r²SCAN+rVV10 gives Tb2O2Se [P-3m1] a modulus of rigidity of 69 GPa and a tensile modulus of 176 GPa.
DFT-r2SCAN predicts that the (121) surface of perovskite CaRhO3 [Pnma] has an electron work function of 5.38 eV.
Boltzmann equation in r²SCAN, with Hg's mass set to 65.4 gives CuHg2AlS4 [I-4] (temperature: 300, mass of: Hg, mass: 65.4) an off-diagonal share of the phonon thermal conductivity at 300 K from r2SCAN Boltzmann transport with one atomic species assigned a different mass of 11.01 %, a relative weight of four-phonon processes in the scattering of heat-conducting phonons at 300 K after changing the mass of one atomic species (r2SCAN Boltzmann transport) of 37.8 %, a mean free path above which phonons carry half of the heat at 300 K (Boltzmann transport equation, r²SCAN, altered mass for one element) of 51.0 nm, a BTE-calculated LTC along the a axis at 300 K using r2SCAN with one element assigned a different mass of 1.44 W/m·K, a b-direction κph at 300 K from the Peierls–Boltzmann equation at the r²SCAN level, with one element assigned a different atomic mass of 1.44 W/m·K and a r²SCAN Boltzmann transport lattice thermal conductivity κ_lat along c at 300 K with an artificial mass for one element of 1.71 W/m·K.
DFT-PBEsol gives TiN an electrical resistivity of a square nanowire 8 nm wide at 300 K of 18.2 micro-ohm cm.
DFT-HSE06 predicts that SrPb2SnTe4 [R-3m] has a calculated direct band gap of 1.17 eV.
r²SCAN's bands fitted to HSE06's (with spin-orbit coupling) predicts that ZnS [P6222] (temperature: 600, bands: hse06, doping: 20) has an Eg used (HSE06+SOC, < 0 for band overlap) of 2.89 eV.
phonons at Γ and the response to a field (r²SCAN) predicts that ScVO2(TeO3)2 [P21/c] has a relative permittivity εr (static, AMSET input) of 11.1 and an effective polar phonon frequency in energy units of 44 meV.
r²SCAN+rVV10 predicts that PdSbTe [P213] has a bulk modulus B0 of 91 GPa.
HSE06 with spin-orbit coupling where it matters gives Hg3SbI2Cl [Pm] an effective mass of electrons of 0.18 m₀.
r²SCAN+DMFT at 600 K with a fixed double counting, paramagnetic, with an assumed rate for phonons gives Mn5Ga2Si [Cmcm] (double counting: fixed, bands: r2scan, kelvin: 600) a DMFT resistivity in the paramagnetic state at 600 K of 200 micro-ohm cm and a DMFT thermopower in the paramagnetic state at 600 K of -7 uV/K.
DFT-r2SCAN predicts that ordered Sr0.75Ca0.25S [Cmmm] has a bulk modulus B0 of 54 GPa.
DFT-r2SCAN predicts that an ordered NiGe0.75Si0.25(001) slab [P21/m] (without spin polarization) has a surface energy of 1.53 J m-2.
strained cells' levels (r²SCAN, without spin-orbit coupling) predicts that GeTe [Pnma] has a hole deformation potential of 3.6 eV.
In the lab, Ag2MnSnS4 (monoclinic) shows a band gap of 2.0 eV. DFT-HSE06 gives Ag2MnSnS4 [Pmn21] a calculated band gap of 1.71 eV.
vdW-DF-cx predicts that ordered Cd0.5Zn0.5GeAs2 [I-4] has a mass per unit volume of 5.43 g/cc, a decomposition energy (negative if stable) of 8 meV atom⁻¹ and a density of states at the Fermi level of 0.00 per eV per atom.
r²SCAN+rVV10 predicts that the (301) surface of In4Se [I4/m] (remark: perhaps lowered by a distortion) has a surface energy of 0.44 J m-2.
DFT-PBEsol predicts that BaZn2(AsO4)2 [P21/c] (temperature: 300) has a relative contribution of four-phonon processes to the scattering of heat-carrying modes at 300 K, from the Boltzmann transport equation with the PBEsol functional of 34.1 % and a PBEsol BTE phonon MFP at 50% thermal conductivity accumulation at 300 K of 20.5 nm.
DFT-r2SCAN predicts that Dy2Y2Ir3 [I213] (remark: 4f moments left out) has a magnetization M of 0.00 Bohr magnetons per atom.
DFT-r2SCAN gives LuPaO4 [P4/mmm] a modulus of rigidity of 95 GPa and a tensile modulus of 249 GPa.
r²SCAN linear response predicts that L12 FeNi3 [Pm-3m] (transition: Curie) has a TC^MFA (linear response) of 1741 K, a Weiss temperature from linear-response exchange parameters of 1741 K and a magnon bandwidth from linear-response theory of 247 meV.
DFT-r2SCAN predicts that Sc3Au4Al7 [C2/m] has a modulus of rigidity of 54 GPa and a tensile modulus of 141 GPa.
DFT-r2SCAN gives an ordered Cd0.5Zn1.5AuGaS4(03-2) slab [P1] a surface energy of 0.30 J m-2.
Boltzmann equation in the hybrid HSE06 predicts that Nb3N2 [Immm] (temperature: 300) (remark: without scattering by electrons; metallic, and in good metals electrons carry most of the heat; the lattice part leaves out scattering by electrons, so may be too high) has an average lattice thermal conductivity at 300 K (HSE06) of 26.0 W/m·K, a lowest principal lattice thermal conductivity (LTC) at 300 K from an HSE06 phonon BTE calculation of 18.34 W/m·K and a ratio of largest to smallest principal lattice thermal conductivity at 300 K from the phonon Boltzmann equation at the HSE06 level of 1.77.
DFT-r2SCAN predicts that cubic SrTiO3 (gap: HSE06, wavelength: 589, thickness: 500) has a calculated Kane energy EP of the lowest direct interband transition of 1.00 eV.